| compound | space group | theory | remark | energy relative to the composition-weighted average of Ba$_{2}$Sb$_{2}$O$_{7}$ and Ba$_{2}$As$_{2}$O$_{7}$ in their Imma forms [meV atom⁻¹] |
|---|---|---|---|---|
| orthorhombic Ba$_{2}$SbAsO$_{7}$ | Imma | HSE06 hybrid DFT | doubtful: it includes the strain energy of another functional's geometry | -30.85 |